Simulation summary

compound & space group & method & remark & mixing energy relative to Tl$_{3}$ClBr$_{2}$ and Rb$_{3}$ClBr$_{2}$ in the P-3m1 structure [meV/atom] \\
\hline
Rb5TlCl2Br4 & Cm & MS1 & doubtful: it includes the strain energy of another functional's geometry & 1.298 \\